Formula & Space group & Case & Theory & Remark & Result \\
\hline
Br-terminated Si(100)-(2×1) (one Br per dimer atom) & - & one impact of a neutral 25 eV Xe atom, straight down the normal, aimed 0.93 Å off the Br atom sitting 2.1 Å above the top and 0.70 Å off the Si atom at the top, slab at 0 K, at the point of strongest force on the projectile & PBEsol on r2SCAN geometries & not checked against measurements; one trajectory, not a mean & potential energy referenced to the undisturbed surface and a distant projectile 8.44 eV \\
zinc-blende InP & - & N interstitial, charge state q = 0, spin S = 1/2, defect density 1×10²⁰ cm⁻³ & HSE06 (partly with r2SCAN force constants) + T-matrix and Boltzmann transport & the same calculation in r2SCAN missed its lab check; leaves out scattering by the defect's spin or reorientation; from a small supercell, whose images affect the defect strongly; rough, as an atom is too loosely held to be harmonic & lattice thermal conductivity reduction at 300 K 62 %; 1/κ$_{defective}$ − 1/κ$_{pristine}$ at 300 K 23 m K/kW \\
bare MgO (100) substrate & - & C atom (in C5HF6O2; bonded to 3 F and C; one of 2 alike) of reacted hexafluoroacetylacetone (enol) (split into C5HF6O2 (on Mg) and H (on O)), surface concentration Γ = 0.71 nm⁻² & r2SCAN ΔSCF on r2SCAN+rVV10 geometries & not checked against measurements; other products may be lower; less sure, as electrons probably drifted into a level that the hole pulls down & C 1s binding energy shift referenced to gas-phase 1,1,1,5,5,5-hexafluoro-2,4-pentanedione (C bonded to 3 F and C), mean over 2 such atoms -1.75 eV; final-state (screening) part of the C 1s shift (relative to C bonded to 3 F and C in gaseous Hhfac, a mean over 2 such atoms) -1.13 eV \\
S_Si associated with H near the interface between SiO$_{2}$ and Si(001), model 3 & - & located in Si, interface 1 at a distance of 3.7 Å & DFT-HSE06 & one site in one model; not checked against measurements & ΔE$_{pass}$ (molecular H$_{2}$ reference, E$_{F}$ at Si midgap, negative if exothermic) -0.65 eV \\
C_Hf near the a-HfO$_{2}$/a-InGaZn$_{4}$O$_{7}$ interface & - & 1.2 Å into the amorphous HfO2 from interface 1, at a site bonded to 5 O, Fermi level at the VBM of amorphous InGaZn4O7, against graphite and hcp Hf & DFT-r2SCAN & one site in one model; not checked against measurements & formation energy of the defect with charge q = 0 7.18 eV \\
Pca2_1 Hf$_{0.5}$Zr$_{0.5}$O$_{2}$(001) ferroelectric capacitor with Si-terminated CoSi$_{2}$(001) electrodes under short-circuit boundary conditions & - & 8 cation planes thick, ordered alloy, fluorite-type CoSi2 strained to fit the film, abrupt single-domain model, polarization counted from cubic fluorite, with 1/2 H added for each outermost cation at its top interface, polarized away from the top interface & r2SCAN+rVV10 & not checked against measurements; the electrode is strained by up to 5.1% & mid-film out-of-plane polarization as a fraction of the bulk value 102 % \\
NiSi & #62 & Br interstitial migration, Br on the Si site with that atom kicked out in the ground state, along the fastest diffusion direction, [010] & r2SCAN+rVV10 + harmonic transition-state theory on rescaled r2SCAN geometries and vibrations & not checked against measurements; the small cell strains the interstitial, raising its energy; the small cell strains the saddle, raising its energy; one saddle of the network is mostly a move of host atoms, with an assumed prefactor; most of the impurity would be trapped at vacancies, so a measured diffusivity would be lower; reaching this path from the most stable site may cost more & base-10 logarithm of the diffusivity D (m²/s) at 100 °C -34.0; base-10 logarithm of the diffusivity D (m²/s) at 400 °C -22.0; base-10 logarithm of the diffusivity D (m²/s) at 800 °C -16.4; diffusion E$_{a}$ (local Arrhenius slope, 400 °C) 1.99 eV; common logarithm of the diffusion frequency factor D₀ in m²/s at 400 °C -7.1 \\
rupture of the Si–O linkage of Si(CH$_{2}$CH$_{2}$CF$_{3}$)(CH$_{3}$)$_{2}$–OSiH$_{3}$ by aqueous HF accompanied by H$_{3}$O⁺, as a cluster model of a silylated oxide or low-k film & - & with 3 extra waters treated explicitly, 1 mol L⁻¹ preassembled etchant, direct pathway involving no adduct & r2SCAN-D4/SMD//B3LYP-D4 & this method missed its lab check; the change with temperature is unreliable & common logarithm of the transition-state theory (TST) rate per bond per second with 1 molar pre-associated etchant at 80 °C -1.7 \\
rutile GeO$_{2}$ & - & Ir substitutional on Ge, charge 0, spin 1/2, about D2h symmetry, nucleus: Ge with 6 O at 1.86 to 1.92 Å, 2.92 Å from the atom with the most spin, mean of 2 alike & r2SCAN on HSE06 geometries & the isotropic part lacks core polarization & a$_{iso}$(⁷³Ge) 3.19 MHz; uniaxial part (A∥ − A$_{iso}$)/2 of the Ge-73 hyperfine tensor -0.06 MHz \\
amorphous indium gallium zinc oxide with an atomic ratio of In:Ga:Zn = 3:1:1 & - & In atom (with a share of the trapped electrons; neighbours O at 2.17, 2.28, 2.36, 2.36 and 2.37 Å; nearest metal In at 2.85 Å; 2.47 Å from the defect) at interstitial H (charge -1; as a hydroxyl; nearest metals Zn at 2.3 Å, In at 2.5 Å, Zn at 2.5 Å, In at 2.7 Å and In at 3.0 Å) & LAK on r2SCAN geometries & such values missed their lab check, which had only other elements; a learned potential made the glass; metals trap two of the electrons, and in HSE06 such forms are almost never as stable as charge +1 & ¹¹⁵In C_Q -194 MHz; η (EFG) 0.57 \\
O vacancy with added H and F near the interface of monoclinic HfO2(001) on amorphous SiO2 & - & 0.7 Å from interface 1, on the monoclinic HfO$_{2}$ side & DFT-r2SCAN & one site in one model; the same calculation in HSE06 missed its lab check & trap energy above the monoclinic HfO$_{2}$ valence band, +2/0 transition 2.79 eV \\
the reaction N2H4* + O* → NH2NH* + OH* on Ru(0001) precovered with 5.9 O per nm² & - & 1.02 nm² cell & rev-vdW-DF2 & this method missed its lab check on clean surfaces' barriers & activation energy E$_{a}$ (reference: reactants adsorbed separately) 0.40 eV \\
the gas-phase protolysis SiH2I2 + H2O2 → SiH2IOOH + HI & - & - & PBE0-D3(BJ)//ωB97X-D3(BJ) & - & enthalpy change of the reaction at 298 K -1.4 kJ mol⁻¹ \\
ZB GaAs & - & Te substitutional on As paired with an As vacancy, spin state with total moment 1 μB for defect charge +1 and 0 μB for defect charge 0 & DFT-r2SCAN & one charge is never the lowest (negative U); from an extrapolated curve; such values missed their lab check & structural relaxation energy of the q = +1 state from the atomic positions of the q = 0 state 0.37 eV \\
aqueous reaction with reactants NH$_{2}$OH and SiH$_{2}$(OH)(AsH$_{2}$) and products SiH$_{2}$(OH)(ONH$_{2}$) and AsH$_{3}$ & - & solutes in molecular (undissociated) form, 1 M in pure water, implicit solvation only & PBE0-D3(BJ)/SMD//B3LYP-D4 & checked against only a few measurements & ΔG$_{rxn}$ at 25 °C -55.1 kJ mol⁻¹ \\
ferroelectric orthorhombic HfO$_{2}$ & - & La substitutional on Hf paired with an O vacancy, charge 0, spin 1/2, on the O site with 3 Hf at a mean 2.10 Å, about C1 symmetry, nucleus: Hf with 6 O at 2.04 to 2.20 Å, with the most spin & DD-PBE0 on HSE06 geometries & hardly checked against measurements for such a metal; the electron may be partly the host's own; the orbital term is left out, and may be large; the isotropic part lacks core polarization & ¹⁷⁷Hf isotropic hyperfine parameter a$_{iso}$ 164 MHz; axial part (A∥ − A$_{iso}$)/2 of the ¹⁷⁷Hf hyperfine tensor 12.2 MHz \\